## NbN on nitride planes Al·Al·Al·Al·Ga·Al·Al·Al·Al·Al·Ga·Al on GaN at −1.3% strain, In in channel plane 2
PBE results
remark: planes in order from the GaN
sheet electron density: 21.7 10¹²/cm²
mean barrier height ⟨ΦB⟩: 1.57 eV
minimum buckling height of the nitride planes: 0.59 angstrom
2DEG depth z_2DEG: 3.79 angstrom
energy spacing of the quantised sub-bands: 0.949 eV